Calculated properties

crystal & case & theory & remark & result \\
\hline
monoclinic HfO$_{2}$(001) after amination to coverages of 3.8 nm⁻² bridging NH$_{2}$ and 3.8 nm⁻² bridging OH & reaction N-H* + Ru(tmm)(CO)3 → N-Ru(CO)3(tmm·H)* (Ru(tmm)(CO)3 = tricarbonyl(trimethylenemethane)ruthenium), 1.06 nm² supercell & rev-vdW-DF2//r2SCAN+rVV10 & not checked against measurements; the slab has a lower form & reaction energy (from the separated reactants to the adsorbed products) 0.35 eV \\
bare TiN(100) & reaction C5H7N2* + H2 → IMe + H* at a full inhibitor layer of 1,3-dimethylimidazol-2-ylidene (bound by IMe → C5H7N2* + ½ H2; 3.4 per nm²), 1.78 nm² cell, gas at 10 Pa & transition-state theory on optB88-vdW//r2SCAN+rVV10 & r2SCAN+rVV10 missed its lab check on layers' densities and losses; a higher saddle may lie on the way & log10 of the net rate per site in s⁻¹, ignoring competing reactions (150 °C) -15.0; log10 of the net rate per site in s⁻¹, ignoring competing reactions (250 °C) -10.4; log10 of the net rate per site in s⁻¹, ignoring competing reactions (350 °C) -7.3; log10 of the net rate per site in s⁻¹, ignoring competing reactions (450 °C) -5.2 \\
clean (110) facet of W & reaction Si2Cl6 → Si(SiCl3)Cl2* + Cl* at a full inhibitor layer of butanethiol (bound by BuSH → C4H9S* + ½ H2; 6.1 per nm²), less one molecule per cell,, A = 1.48 nm², P = 10 Pa & transition-state theory on rev-vdW-DF2//r2SCAN+rVV10 & not checked against measurements; from a constrained structure, not a true saddle; the reference layer relaxed to a lower form; the top may be a constrained point on the way into the layer; with estimated vibrations & Arrhenius activation energy of the reaction from the adsorbed state (400 °C) 1.04 eV; log10 of the rate constant of the reaction from the adsorbed state in s⁻¹ (400 °C) 4.7; log10 of the forward rate per site in s⁻¹, ignoring the reverse reaction (400 °C) -5.7 \\